SCAN+rVV10 gives CaLaAuZn [F-43m, cubic] an E<sub>form</sub> of -0.7 eV per atom.
BEEF-vdW gives MnFeCo<sub>6</sub>Ga<sub>4</sub> [I4/mmm, tetragonal] (remark: doubtful: it includes the strain energy of another functional's geometry) an E<sub>form</sub> of -0.2 eV per atom.
DFT-PBEsol gives YAu<sub>2</sub>InAl [P4/nmm, tetragonal] an E<sub>form</sub> of -0.6 eV per atom.
DFT-HSE06 gives CuAgCdSiSe<sub>2</sub>Te<sub>2</sub> [Ama2, orthorhombic] an E<sub>form</sub> of -0.4 eV per atom.